crystal, symmetry, system, method, remark, result
Ir(acac)3 adsorbed on Si-precovered Ir(111) (7.4 Si/nm²), -, "1.61 nm² cell, acac: acetylacetonate", rev-vdW-DF2, -, shortest bond from adsorbate C to surface Si 1.94 Å; shortest bond from adsorbate O to surface Si 1.62 Å; longest C-C bond length within the adsorbate 1.57 Å; longest Ir-O bond length within the adsorbate 2.13 Å; longest C-O bond length within the adsorbate 1.48 Å; Ir-C bond length within the adsorbate 2.04 Å
gaseous Li(Me-amd), -, "name: (N,N'-dimethylacetamidinato)lithium", ωB97M-V//ωB97X-D3(BJ), not checked against measurements, vertical ionization energy 6.77 eV; adiabatic ionization energy 6.52 eV
bare Mo(110), -, "C atom (bonded to 2 H and 2 C; one of 2 alike) of intact adsorbed BuOH, coverage 0.89 per nm²", r2SCAN on r2SCAN+rVV10 geometries, -, "Bader charge of C (ground state) 0.10 e; Bader charge of C (with the core hole, counting its charge) -1.07 e; adsorbate's gain of Bader electrons with the core hole (which overstates the charge transfer) 0.37; range of the initial-state C 1s shifts over the like atoms (highest less lowest) 0.15 eV"
"clean, distorted cubic TaN(100) surface", -, "C atom (in C4F2; bonded to 2 C, and to Ta of the surface) of reacted hexafluorobutadiene (split into C4F2 (on N and Ta) and 4 × F (on Ta)), coverage 0.65 × 10¹⁴ cm⁻²", PBEsol ΔSCF on r2SCAN+rVV10 geometries, "its lab check passed, but had no case like this; the thin slab distorts; the surface is metastable, as it has a lower form; the slab is probably too thin, so it may be 0.4 eV off; other products may be lower", "core-level C 1s binding energy (from the Fermi level, calibrated to one measured line) 283.30 eV"
"ruthenium (0001) surface, bare before adsorption, with 7.9 × 10¹⁴ Br atoms/cm² adsorbed", -, 0.76 nm² supercell, RPBE//r2SCAN+rVV10, r2SCAN+rVV10 missed its lab check on level shifts, work function 4.80 eV; change in work function from the unmodified surface 0.00 eV
TiN, #225, Cu on Ti's site at the coherent twin boundary through the cations on (111), PBEsol on r2SCAN geometries, not checked against measurements; the reference site may not be converged, "segregation energy (on the site nearest the fault plane, negative if bound) 0.233 eV; segregation energy (on the lowest site near the fault, negative if bound) 0.025 eV"
gaseous CoCp(CO)(PH3), -, -, PBE0-D3(BJ), -, shortest Co-C distance (centre to ligand) 1.707 Å; longest Co-C distance (centre to ligand) 2.096 Å; Co-P distance (centre to ligand) 2.092 Å; intrinsic atomic orbital charge on the central Co 0.52 e; Bader charge on the central Co 0.43 e
Si-N bond scission by aqueous HCl in Si(NH2)3-NH2 (a model cluster for Si3N4), -, "microsolvated by 3 additional H2O, c(preassociated etchant) = 1 mol/L, direct path without an adduct", PBE0-D3(BJ)/SMD//B3LYP-D4, this method missed its lab check, "Gibbs energy of the reactant complex relative to the separated reactants (25 °C) -41.9 kJ/mol; Gibbs energy of the transition state relative to the separated reactants (Si-Cl forms and Si-N breaks, 25 °C) 14.5 kJ/mol; Gibbs energy of the product complex relative to the separated reactants (25 °C) -54.7 kJ/mol"
gas-phase dissociation iBu⁺ (rearranged) → iPr⁺ + CH2, -, parent molecule: isobutyl radical, ωB97M-V//ωB97X-D3(BJ), not checked against measurements, dissociation energy at 0 K 4.98 eV
a-SiO2 with an OH site density of 4.1 sites/nm², -, "reaction O-[C4H12NSi]* + Hf(NMe2)4 → O-Hf(NMe2)3* + [C4H12NSi]NMe2 (Hf(NMe2)4 = tetrakis(dimethylamido)hafnium) at a full inhibitor layer of bis(dimethylamino)dimethylsilane (bound by SiMe2(NMe2)2 + H* → SiC4H12N* + C2H7N; 2.1 per nm²), less one molecule per cell,, surface cell area 1.45 nm²", r2SCAN+rVV10, one patch of a glass that a learned potential made; the reference layer relaxed to a lower form; the slab has a lower form, reacting Si-N distance at the transition state 2.23 Å; reacting Hf-O distance at the transition state 2.98 Å; reacting Si-O distance at the transition state 1.76 Å; reacting Hf-N distance at the transition state 2.22 Å
formation of SiH2(OH)2 and SnH4 from H2O and SiH2(OH)(SnH3) in aqueous solution, -, "un-ionized molecules at 1 M in pure water, without explicit solvation", ωB97M-V/SMD//B3LYP-D4, checked against only a few measurements, Gibbs energy of reaction at 25 °C -97.1 kJ/mol; electronic energy of reaction -80.4 kJ/mol
gas-phase dissociative electron attachment e⁻ + CF3OCF=CF2 → CF2CFO + CF3⁻, -, parent molecule: perfluoro(methyl vinyl ether), ωB97M-V//ωB97X-D3(BJ), not checked against measurements, thermochemical threshold energy at 0 K 0.57 eV
amorphous indium gallium oxide with an atomic In:Ga ratio of 1:1, -, "Ga atom (bonded to 4 O; 2.72 Å from the defect) at an O vacancy (charge 0; the missing O was bonded to 1 In and 2 Ga; nearest metals Ga at 1.6 Å, In at 1.6 Å, Ga at 2.7 Å, Ga at 3.0 Å and In at 3.2 Å)", HSE06 on r2SCAN geometries, such values missed their lab check; a learned potential made the glass, quadrupole coupling C_Q of ⁷¹Ga -28.2 MHz
uncovered (111) face of CoSi2 with a terminal silicon–cobalt–silicon trilayer, -, "F atom (bonded to C; F-C 1.34 Å; one of 2 alike) of intact adsorbed hexafluorobutadiene, coverage 0.91 × 10¹⁴ cm⁻²", RPBE ΔSCF on r2SCAN+rVV10 geometries, "its lab check passed, but had no case like this; at best metastable, as a reacted form is lower", "core-level F 1s binding energy (from the Fermi level, calibrated to one measured line) 686.42 eV"
"lone W ad-atom directly on ZrN(100), with no layer in between", -, without surface reaction, GGA-PBEsol, the same calculation in r2SCAN+rVV10 missed its lab check, binding energy against the free atom (positive if bound) 4.79 eV
OH⁻-mediated Si–Sn bond scission in the SiGeSn model cluster SiF3-SnH3 in water, -, "1 M etchant, 3 more waters treated explicitly, associative channel", r2SCAN-D4/SMD//B3LYP-D4, "this method missed its lab check; the change with temperature is unreliable; rough, as its top isn't a saddle", "log10 of the Eyring rate per bond in s⁻¹ (80 °C, 1 mol/L of etchant) 6.6"